First-principles data

zinc-blende GaAs in F-43m, Si on As's site next to Zn on Ga's site, charge -1, spin 1/2, about C3v symmetry, nucleus: As with 1 Zn at 2.43 Å and 3 Ga at 2.43 to 2.44 Å, 4.02 Å from the atom with the most spin, mean of 3 alike
functional: PBEsol on HSE06 geometries
arsenic-75 quadrupolar coupling constant CQ: -50.0 MHz
Voronoi atomic spin population ρ: 0.034 electrons